First-principles data

Within hybrid DFT (HSE06), the (010) surface of Ca5MnP4 (space group Cm) (4.0 Å film) (remark: not the ground state) is found to have a maximum atom-resolved spin moment of 4.294 μB.

HfSSe9Sn4 (space group Cm, monoclinic) was studied in rev-vdW-DF2 (remark: doubtful: the gap is so narrow that the bands may be inverted), where its average electron effective mass equals 0.59 m0.

Within hybrid DFT (HSE06), the (110) surface of Cu2HgGeS2Se2 (space group Fmm2) (11.2 Å film) is found to have an electron affinity (EA) of 5.5 eV.

K2Li2O4Rh (space group C2/m, monoclinic) was studied in r²SCAN+D3(BJ), where its computed largest energy gap near the Fermi level equals 1.199 eV and its computed energy gap between occupied and unoccupied states equals 0.021 eV.

A (100) thin film of GaMg2PtSr (about 9 Å thick, with In for the outermost Ga) was studied in hybrid DFT (HSE06), where its DOS within ~0.2 eV of E_F equals 0.460 states/eV per atom.

AsBa2CdP (space group Ima2, orthorhombic) was studied in GLLB-SC, where its computed band gap equals 1.8 eV.

Within DFT-PBEsol, BaSr4Ca8 (space group C2/m) is found to have a Debye characteristic temperature from elastic data of 162.4 K.

A (11-20) film of CuCoS2 (about 12 Å thick (on the ordered crystal's own axes), with Cd for the outermost Co) was studied in DFT-PBEsol, where its DOS within ~0.2 eV of E_F equals 0.518 states/eV per atom.

Within DFT (r2SCAN), GaHf5Zn2 (space group I4/mmm, tetragonal) is found to have a DOS within ~0.4 eV of E_F of 0.764 states/eV per atom.

Within DFT (r2SCAN), the (111) surface of Al2OSc6 (space group Fm-3m, cubic) (5.1 Å film) is found to have a work function φ of 4.0 eV.

Within DFT (r2SCAN), AgBiIn4Ni6 (space group Imm2, orthorhombic) is found to have a DOS within ~0.4 eV of E_F of 0.506 states/eV per atom.

The (0001) surface of Ag3AlZn3 (space group P63/m, hexagonal) (8.9 Å film) was studied in DFT (r2SCAN), where its average nearest-neighbor distance equals 2.737 Å, its film thickness t from the outermost nuclear positions equals 6.844 Å and its minimum distance between any two atoms equals 2.716 Å.

Within hybrid DFT (HSE06), Ti2PtNi2 (space group P4/mbm) is found to have a DOS within ~0.2 eV of E_F of 0.330 states/eV per atom.

Ta_Mo in HfMoSi (space group P31m, trigonal) (1 in 9) was studied in DFT (r2SCAN), where its lattice parameter a equals 7.026 Å, its unit cell dimension c equals 3.481 Å, its average distance from the dopant site to its 4 nearest neighbors equals 2.614 Å and its per-atom volume change ΔV/V_0 equals 0.801 %.

Cd2HgSe5Zn2 (space group R3m, rhombohedral) was studied in MACE-MPA-0 (machine-learned potential), where its elastic tensor component C44 equals 13.04 GPa, its ν_VRH equals 0.344, its longitudinal sound speed in the polycrystalline material equals 3.384 km s⁻¹, its v_t (polycrystal) equals 1.650 km s⁻¹ and its Debye characteristic temperature from elastic data equals 182.5 K.

Within MGGAC, CoIr2Mo (space group Ama2, orthorhombic) is found to have a DOS within ~0.4 eV of E_F of 0.821 states/eV per atom.

The (110) surface of In2TaTi3 (space group P4/mmm, tetragonal) (7.0 Å film) was studied in hybrid DFT (HSE06), where its computed band gap equals 0.0 eV.

The (10-11) surface of AgCo2Sn4 (space group R-3m, rhombohedral) (10.7 Å film) was studied in DFT (LDA) (remark: doubtful: it includes the strain energy of another functional's geometry), where its γ_surf equals 1.1 J m⁻².

Within hybrid DFT (HSE06), Pd_Si (site 6 of 8) in 24R-CSi (space group R3m, rhombohedral) (12.5% Pd) is found to have a computed energy gap between occupied and unoccupied states of 0.000 eV and a maximum atom-resolved spin moment of 0.016 μB.

Ga_B in BGe3V5 (space group P63/mcm, hexagonal) (1 in 4) was studied in DFT (LDA), where its DOS within ~0.4 eV of E_F equals 0.781 states/eV per atom.

Within r²SCAN+SOC, Cd_Sn (9-fold site) in Ba3In2Sn3 (space group Cmcm, orthorhombic) (8.33% Cd) is found to have a DOS within ~0.4 eV of E_F of 0.368 states/eV per atom.

Within rVV10, Mo2Te8VW (space group P-6m2, hexagonal) (remark: doubtful: the moment doesn't fit the electron count, so bands are partly filled on this k-mesh) is found to have a computed energy gap between occupied and unoccupied states of 0.000 eV.

Neutral S_Se (site 2 of 3) in Hf3S5Se3Zr (space group P3m1, trigonal) (36-atom cell) was studied in r²SCAN+D3(BJ), where its computed largest energy gap near the Fermi level equals 0.466 eV and its computed energy gap between occupied and unoccupied states equals 0.466 eV.

P substituting for O in α-TeO2 (space group P41212) (3.12% P) was studied in r²SCAN+rVV10, where its net spin magnetisation per cell equals 1 μB and its maximum atom-resolved spin moment equals 0.471 μB.

Within DFT (r2SCAN), Hf substituting for In in PtIn2 (space group Fm-3m) (1 in 16) (remark: doubtful) is found to have a substitution energy of -0.6 eV.

Within DFT (r2SCAN), Hg substituting for Ga (site 1 of 3) in Zr3Ga5 (space group Cmcm) (1 in 20) is found to have a DOS within ~0.4 eV of E_F of 0.367 states/eV per atom.

The (010) surface of Cd5MgTe6 (space group Cm, monoclinic) (6.9 Å film) was studied in DFT-PBEsol, where its E_vac − E_VBM equals 5.4 eV.

Within HISS, Al2C (space group P-3m1, trigonal) is found to have a DOS within ~0.4 eV of E_F of 0.111 states/eV per atom.

Within DFT-PBEsol, As4La2MgPd3 (space group C222, orthorhombic) is found to have a DOS within ~0.4 eV of E_F of 0.340 states/eV per atom.

The (100) surface of InPS2Se2 (space group C2, monoclinic) (5.9 Å film) was studied in DFT (LDA) (remark: doubtful: it includes the strain energy of another functional's geometry), where its γ_surf equals 0.4 J m⁻².

Within N12, KNb3O9Rb2 (space group P3m1, trigonal) is found to have a ΔH_f of -2.5 eV atom⁻¹.

Neutral Vac_In (next to 4 S) in AgIn5S4Se4 (space group P-42m, tetragonal) (28-atom cell, from the pure elements) was studied in hybrid DFT (HSE06) (remark: doubtful: it includes the strain energy of another functional's geometry), where its formation enthalpy equals 5.0 eV.